| formula | system | method | remark | result |
|---|---|---|---|---|
| α-cristobalite SiO2(101) with 4.9 single silanols per nm² | band of the C-H stretch of CH2 bonded to two C (mixed with the symmetric C-H stretch of CH2 bonded to two C; one mode per cell) at the reacting site after the step O-H* + Ir(MeCp)(chd) → O-Ir(chd)* + MeCpH (chd = 1,3-cyclohexadiene), 1.6 nm² cell | r²SCAN+rVV10 | not checked against measurements; the product may have lower forms | IR intensity per cell from the dynamic dipole normal to the surface 3.3 km/mol |
| gaseous H3PO3 | name: phosphonic acid | binary-encounter-Bethe (BEB) theory on G0W0 levels//ωB97X-D3(BJ) | not checked against measurements | total electron-impact ionization cross section at 12 eV 0.0277 Å²; total electron-impact ionization cross section at 15 eV 0.562 Å²; total electron-impact ionization cross section at 20 eV 2.07 Å²; total electron-impact ionization cross section at 30 eV 4.72 Å²; total electron-impact ionization cross section at 50 eV 7.36 Å²; total electron-impact ionization cross section at 70 eV 8.24 Å² |
| amorphous Ga-Zn-O with Ga:Zn = 1:2 | O atom (bonded to 1 Ga and 3 Zn; 3.80 Å from the defect) at an O vacancy (charge +2; the missing O was bonded to 1 Ga and 3 Zn; nearest metals Zn at 2.3 Å, Zn at 2.4 Å, Zn at 2.7 Å, Ga at 3.0 Å and Ga at 3.5 Å) | DFT-r2SCAN | not checked against measurements; a learned potential made the glass; without the cell's charged background, about 0.2 eV higher per unit of positive charge; with the core hole its sign may differ | ΔEB(O 1s, initial state) with respect to the pristine-film O average 0.68 eV; initial-state chemical shift of the O 1s XPS binding energy from the same atom's defect-free value 0.23 eV |
| amorphous phase of In-Ga-Zn-O with 2:3:1 cation stoichiometry | In atom (bonded to 6 O; 3.44 Å from the defect) at an O vacancy holding one H (charge +1; as H on metal; the missing O was bonded to 2 In and 2 Ga; nearest metals Ga at 1.9 Å, In at 2.3 Å, Ga at 2.5 Å, In at 2.8 Å and Ga at 3.6 Å) | LAK on r²SCAN geometries | such values missed their lab check, which had only other elements; a learned potential made the glass | ¹¹⁵In NMR quadrupolar coupling parameter C_Q -242 MHz |